compound; case; method; remark; quadrupole coupling C_Q of ¹⁷O [MHz]; field-gradient asymmetry η
low-density a-InGaZnO4 model with ρ = 4.75 g·cm⁻³; "O atom (bonded to 1 In and 2 Zn; 3.42 Å from the defect) at interstitial H (charge +1; as a hydroxyl; nearest metals Zn at 2.4 Å, In at 2.5 Å, Zn at 2.6 Å, Ga at 3.3 Å and Ga at 3.7 Å)"; r2SCAN meta-GGA; "such values missed their lab check; a learned potential made the glass"; 5.75; 0.88